amorphous SiO₂ surface bearing 4.1 OH per square nanometer, etch step (*O)Si(OH)3 + HCOOH(g) → *OH + Si(OCHO)(OH)3(g) (HCOOH breaking the last Si-O back bond; once the site has reacted with 2 H2O), at the Si that starts bonded to O at 1.61, O at 1.61, O at 1.63 and O at 1.65 Å, whose 1.63 Å bond breaks, 1.45 nm² cell
functional: r2SCAN+rVV10
remark: this method missed its lab check on barriers; a higher saddle may lie on the way; one patch of a glass that a learned potential made; one site of one small amorphous model; the surface is metastable, as it has a lower form
intrinsic activation barrier (referenced to the adsorbed reactants): 1.64 eV
transition-state energy minus the sum of the isolated reactant energies: 0.66 eV
Ea,rev (from adsorbed products): 1.13 eV
overall barrier height (greatest energy of any state above any preceding one, desorption steps included): 1.75 eV

amorphous HfO₂ surface bearing 6.7 OH groups per nm², reaction MoO2Br2 → MoO2Br* + Br*, 1.19 nm² cell
functional: HSE06-D3(BJ)//r2SCAN+rVV10
remark: r2SCAN+rVV10 missed its lab check on barriers; a lower path may exist; one patch of a glass that a learned potential made; other bonds change too; the saddle may be that of another motion
ΔE‡ (from the adsorbed state): 0.40 eV
transition-state level, with the zero of energy at the separated reactants: -1.66 eV

amorphous Al₂O₃ surface bearing 7.2 OH groups per nm², reaction O-H* + Ti(NMe2)4 → O-Ti(NMe2)3* + HNMe2 (Ti(NMe2)4 = tetrakis(dimethylamido)titanium), 1.11 nm² cell
functional: optB88-vdW//r2SCAN+rVV10
remark: r2SCAN+rVV10 missed its lab check on barriers; one patch of a glass that a learned potential made; other bonds change too; the slab has a lower form
ΔE‡ (from the adsorbed state): 0.39 eV
transition-state level, with the zero of energy at the separated reactants: -1.34 eV

pristine Cu(111), reaction C2H5S* + H2O → EtSH + OH* at a full inhibitor layer of ethanethiol (bound by EtSH → C2H5S* + ½ H2; 6.1 per nm²), 1.48 nm² cell
functional: r2SCAN+rVV10
remark: this method missed its lab check on layers' densities and losses; a lower path may exist
ΔE‡ (from the adsorbed state): 0.98 eV
transition-state level, with the zero of energy at the separated reactants: 0.84 eV

fully CH₃-capped Si(111) (1:1 ratio of CH₃ to top-layer Si), etch step (*Si)3Si(CH3) + HF(g) + H2O(g) → (*Si)2SiF(CH3) + *SiH + H2O(g) (HF breaking the Si-Si back bond, with H2O as the proton's relay), 1.15 nm² cell
functional: rev-vdW-DF2//r2SCAN+rVV10
remark: r2SCAN+rVV10 missed its lab check on barriers
intrinsic activation barrier (referenced to the adsorbed reactants): 2.95 eV
transition-state energy minus the sum of the isolated reactant energies: 2.32 eV
Ea,rev (from adsorbed products): 2.35 eV

β-Si₃N₄(0001) (NH₂: 6.0 nm⁻², NH: 6.0 nm⁻²), etch step (*N)2(*NH)Si(CH3) + HF(g) → (*N)2SiF(CH3)···*NH2 (HF adding across the Si-N back bond (to *NH)), 1.50 nm² cell
functional: HSE06-D3(BJ)//r2SCAN+rVV10
remark: r2SCAN+rVV10 missed its lab check on barriers; a higher saddle may lie on the way
intrinsic activation barrier (referenced to the adsorbed reactants): 1.53 eV
transition-state energy minus the sum of the isolated reactant energies: 0.81 eV
Ea,rev: 0.18 eV

pristine W(110), reaction ZrCp(NMe2)3 → C11H22N3Zr* + H* (by C-H scission; ZrCp(NMe2)3 = (cyclopentadienyl)tris(dimethylamido)zirconium), 1.13 nm² cell
functional: r2SCAN+rVV10
remark: this method missed its lab check on barriers; crowded by its periodic images; the adsorbed molecule has a nearly broken bond
ΔE‡ (from the adsorbed state): 0.79 eV

amorphous Ta₂O₅ surface bearing 4.7 OH groups per nm², reaction O-H* + RuCpEt(CO)2 → O-Ru(C5H5)(CO)2* + C2H6 (RuCpEt(CO)2 = dicarbonyl(cyclopentadienyl)(ethyl)ruthenium), 1.27 nm² cell
functional: HSE06-D3(BJ)//r2SCAN+rVV10
remark: r2SCAN+rVV10 missed its lab check on barriers; one patch of a glass that a learned potential made; the slab has a lower form
ΔE‡ (from the adsorbed state): 1.17 eV
transition-state level, with the zero of energy at the separated reactants: -0.17 eV

4H-SiC(0001), with one OH on each top Si atom, etch step (*C)3Si(OH) + H2O(g) + H2O(g) → (*C)2Si(OH)2 + *CH + H2O(g) (H2O breaking the Si-C back bond, with a second H2O as the proton's relay), 0.98 nm² cell
functional: r2SCAN+rVV10
remark: this method missed its lab check on barriers; a higher saddle may lie on the way; on the hexagonally stacked one of this polytype's two terraces; the saddle covers only a later part of the step
intrinsic activation barrier (referenced to the adsorbed reactants): 4.71 eV
transition-state energy minus the sum of the isolated reactant energies: 3.62 eV

amorphous TiO₂ surface bearing 4.1 OH groups per nm², reaction O-H* + Ru(EtCp)(NC4H4) → O-Ru(NC4H4)* + EtCpH (Ru(EtCp)(NC4H4) = (ethylcyclopentadienyl)(pyrrolyl)ruthenium), 1.46 nm² cell
functional: optB88-vdW//r2SCAN+rVV10
remark: r2SCAN+rVV10 missed its lab check on barriers; one patch of a glass that a learned potential made; the saddle may be that of another motion
ΔE‡ (from the adsorbed state): 1.84 eV
transition-state level, with the zero of energy at the separated reactants: -0.01 eV

clean silicon (001) surface with a 2×1 reconstruction, reaction SiH3Cl(g) → SiH2Cl* + H* (dissociative adsorption; SiH2Cl goes to the Ge atom and H to the Si atom) at the two atoms of one dimer (bare Si and bare Ge), 2.36 nm² cell
functional: RPBE//r2SCAN+rVV10
remark: r2SCAN+rVV10 missed its lab check on barriers
transition-state energy relative to the adsorbed state: 0.36 eV
ΔE‡ measured from the infinitely separated reactants: 0.36 eV
Ea,rev: 1.61 eV

H-covered Si(001)-2×1, with one Sn atom just under the site, reaction H* + H* → H2(g) (recombinative desorption) at neighbouring atoms of two dimers in one row (Si-H and Si-H), 2.36 nm² cell
functional: rev-vdW-DF2//r2SCAN+rVV10
remark: r2SCAN+rVV10 missed its lab check on barriers; its electronic state is in doubt
Ea: 2.10 eV
Ea,rev (from adsorbed products): -0.08 eV

2×1-reconstructed Ge(001), otherwise H-terminated, reaction GeH3* → GeH* + H2(g) (elimination from an adsorbed fragment; the group's H leaves with one of its own H atoms) at the two atoms of one dimer (Ge-GeH3 and Ge-H), 2.56 nm² cell
functional: ωB97M-V//r2SCAN+rVV10
remark: not checked against measurements; a higher saddle may lie on the way; the surface rearranged as it relaxed
Ea: 1.88 eV
Ea,rev (from adsorbed products): 0.58 eV

hydroxylated ZrO₂ (monoclinic) (-111), 4.5 bridging OH/nm^2, reaction O-Zr(C5H5)(NMe2)2* + O3 → O-Zr(NMe2)2(C5H5O3)* (oxidant's insertion; following O-H* + ZrCp(NMe2)3 → O-Zr(C5H5)(NMe2)2* + HNMe2; the grafted Zr is bonded to two O of the surface), 1.33 nm² cell
functional: r2SCAN+rVV10
remark: not checked against measurements; a higher saddle may lie on the way; an electron probably moves on adsorption; one determinant describes ozone poorly; the surface has already gained unpaired spins
transition-state energy relative to the adsorbed state: 1.50 eV

α-AlF3(01-12) with one added AlF3 unit, ligand transfer F* + HCOOH → HCOO* + HF, which hands HCOO to the added Al atom (originally bonded to 5 F), 1.92 nm² cell
functional: r2SCAN+rVV10
remark: this method missed its lab check on barriers; a higher saddle may lie on the way; a lower path may exist; the barrier may be largely the molecule's release from another site
ΔE‡ relative to the adsorbed state: 2.24 eV
relative energy of the transition state, with the separated reactants as zero: 0.07 eV
reverse activation barrier relative to the adsorbed products: 1.15 eV

biaxially strained (+1.5%) GaN(0001) with H termination outside the reaction site, reaction NH2* + H* → NH3(g) (recombinative desorption) at two neighbouring top atoms (Ga-NH2 and Ga-H), H on three top atoms in four, 1.08 nm² cell
functional: RPBE//r2SCAN+rVV10
remark: r2SCAN+rVV10 missed its lab check on barriers
Ea: 1.19 eV
Ea,rev (from adsorbed products): 0.55 eV
overall kinetic barrier for reaction and desorption (largest cumulative climb between any state and a later one): 1.84 eV

amorphous InGaZnO4 with 6.9 OH per nm², reaction O-Hf(NMe2)3* + H2O → O-Hf(NMe2)2(OH)* + HNMe2 (co-reactant's ligand exchange; following O-H* + Hf(NMe2)4 → O-Hf(NMe2)3* + HNMe2; the grafted Hf is bonded to one O and one OH of the surface), 1.16 nm² cell
functional: RPBE//r2SCAN+rVV10
remark: r2SCAN+rVV10 missed its lab check on barriers; a barrierless path may exist; a higher saddle may lie on the way; one patch of a glass that a learned potential made; other bonds change too; the saddle covers only a later part of the step
activation energy relative to the initial point of the path: -0.03 eV
ΔE‡ measured from the infinitely separated reactants: -0.05 eV
Ea,rev (from adsorbed products): 0.77 eV
overall kinetic barrier for reaction and desorption (largest cumulative climb between any state and a later one): 0.67 eV

clean Al₀.₅Ga₀.₅As(110) surface, reaction PH3(g) → PH2* + H* (dissociative adsorption; PH2 goes to the Ga atom and H to the As atom) at two bonded surface atoms (bare Ga and bare As), 1.36 nm² cell
functional: r2SCAN+rVV10
remark: this method missed its lab check on barriers; one random arrangement of the alloy
transition-state energy relative to the adsorbed state: 1.39 eV
ΔE‡ measured from the infinitely separated reactants: 0.56 eV
Ea,rev: 1.10 eV

Mo native oxide, modeled as a-MoO₃ with 4.1 OH/nm², reaction O-H* + Ru(C6H6)(chd) → O-Ru(chd)(C6H6·H)* (Ru(C6H6)(chd) = (benzene)(1,3-cyclohexadiene)ruthenium), 1.46 nm² cell
functional: rev-vdW-DF2//r2SCAN+rVV10
remark: r2SCAN+rVV10 missed its lab check on barriers; a lower path may exist; from a constrained structure, not a true saddle; its electronic state is in doubt; one patch of a glass that a learned potential made
ΔE‡ (from the adsorbed state): 2.20 eV
transition-state level, with the zero of energy at the separated reactants: 0.74 eV

H-free amorphous silicon oxycarbide with 9 at.% C (Si₄₂C₁₀O₆₄ model), reaction Si-O + HF → Si-F + H-O of one molecule with one Si-O bond, at the bond with the lowest transition state found
functional: r2SCAN on r2SCAN+rVV10 geometries
remark: barely checked against measurements; the glass is a bond-switching model; probably about 0.2 eV too low, to judge by coupled cluster on molecules
ΔE‡ relative to the molecule's lowest minimum beside the bond: 0.39 eV

clean Si₀.₇₅Ge₀.₂₅(001)-(2×1) strained to Si (−1.0%), reaction AsH3(g) → AsH2* + H* (dissociative adsorption) at the two atoms of one dimer (bare Si and bare Si), 2.36 nm² cell
functional: rev-vdW-DF2//r2SCAN+rVV10
remark: r2SCAN+rVV10 missed its lab check on barriers; one random arrangement of the alloy
transition-state energy relative to the adsorbed state: 0.61 eV
ΔE‡ measured from the infinitely separated reactants: -0.22 eV
Ea,rev: 1.97 eV

H-covered Si(001)-2×1, with one P atom just under the site, reaction GeH4(g) + H* → GeH3* + H2(g) (exchange with a surface group; the molecule's Ge atom gives one of its own H atoms to the leaving group, and takes the surface's) at a surface Si atom, 2.36 nm² cell
functional: RPBE//r2SCAN+rVV10
remark: not checked against measurements; the saddle covers only part of the step
transition-state energy relative to the adsorbed state: 1.99 eV
ΔE‡ measured from the infinitely separated reactants: 2.17 eV
overall kinetic barrier for reaction and desorption (largest cumulative climb between any state and a later one): 2.17 eV

bare Mo(110) surface, reaction WF6 → WF5* + F* (dissociative adsorption), 1.12 nm² cell
functional: RPBE//r2SCAN+rVV10
remark: r2SCAN+rVV10 missed its lab check on barriers; a barrierless path may exist; a higher saddle may lie on the way; other bonds change too; the saddle covers only a later part of the step
activation energy relative to the initial point of the path: -0.01 eV
ΔE‡ measured from the infinitely separated reactants: -0.60 eV
Ea,rev: 1.19 eV

bare wurtzite ZnO(10-10), etch step *OH + *OH → *O + H2O(g) (H2O forming from OH and a neighbouring OH; once the site has reacted with 2 HCl), 1.34 nm² cell
functional: r2SCAN+rVV10
remark: not checked against measurements; the initial surface may have a lower form
Ea: 1.94 eV
reverse activation barrier relative to the adsorbed products: 0.90 eV